[PBEsol] AlSb, (110)-cut slab, thickness ≈ 9 Å: theoretical band gap = 0.62 eV